Computed values

Q: What does r2SCAN give for CrNiPd3 (C2/c)?
A: The distance between the nearest nickel and palladium atoms is 2.64 Å and the distance between the nearest chromium and palladium atoms is 2.66 Å.

Q: What does r2SCAN give for Au2O2(SO4) (Pc)?
A: The distance between the nearest sulfur and oxygen atoms is 1.48 Å and the distance between the nearest gold and oxygen atoms is 1.93 Å.